## InCrNbO₇ (P-1)
G0W0@r2SCAN results
calculated band gap by G0W0: 4.85 eV